HSE06 hybrid DFT gives Ta on Hf's site next to interstitial H in HfO2 in Pca21 (charge -3, spin 1/2, about C1 symmetry, nucleus: O with 3 Hf at 2.04 to 2.61 Å and 1 Ta at 2.11 Å, 2.11 Å from the atom with the most spin) (remark: the electron may be partly the host's own) a smallest-magnitude principal value of the ¹⁷O hyperfine tensor of 3.36 MHz, an intermediate-magnitude principal value of the ¹⁷O hyperfine tensor of 5.47 MHz, an oxygen-17 hyperfine interaction tensor eigenvalue farthest from zero of -9.81 MHz and a core contribution to the ¹⁷O Fermi contact term of 2.50 MHz. HSE06 hybrid DFT gives a Ga–Mg defect pair (Ga(Al)–Mg(Al)) in alpha-aluminium oxide (charge 0, spin 1/2, about C1 symmetry, nucleus: O with 3 Al at 1.86 to 1.95 Å and 1 Ga at 2.08 Å, 2.54 Å from the atom with the most spin) a smallest-magnitude principal value of the ¹⁷O hyperfine tensor of 1.98 MHz, an intermediate-magnitude principal value of the ¹⁷O hyperfine tensor of 2.17 MHz, an oxygen-17 hyperfine interaction tensor eigenvalue farthest from zero of -25.3 MHz and a core contribution to the ¹⁷O Fermi contact term of 7.29 MHz. HSE06 hybrid DFT gives an Al–Fe defect pair (Al(Ga)–Fe(Ga)) in beta-gallia (charge 0, spin 5/2, on the Ga site with 6 O at a mean 2.00 Å and the Ga site with 6 O at a mean 2.00 Å, about C1 symmetry, nucleus: O with 2 Ga at 1.83 Å and 1 Fe at 1.96 Å, 1.96 Å from the atom with the most spin) a smallest-magnitude principal value of the ¹⁷O hyperfine tensor of -12.4 MHz, an intermediate-magnitude principal value of the ¹⁷O hyperfine tensor of -15.2 MHz, an oxygen-17 hyperfine interaction tensor eigenvalue farthest from zero of -19.7 MHz and a core contribution to the ¹⁷O Fermi contact term of 2.71 MHz. HSE06 hybrid DFT predicts that a Si–W defect pair (Si(Hf)–W(Hf)) in ordered Hf0.5Zr0.5O2 in Pc, No. 7 (polar orthorhombic phase, Hf and Zr in alternate (001) planes, charge -1, spin 3/2, about C1 symmetry, nucleus: O with 1 Zr at 2.09 Å, 1 W at 2.13 Å and 1 Hf at 2.14 Å, 2.13 Å from the atom with the most spin) has a smallest-magnitude principal value of the ¹⁷O hyperfine tensor of -1.49 MHz, an intermediate-magnitude principal value of the ¹⁷O hyperfine tensor of 1.88 MHz, an oxygen-17 hyperfine interaction tensor eigenvalue farthest from zero of 5.31 MHz and a core contribution to the ¹⁷O Fermi contact term of 1.29 MHz.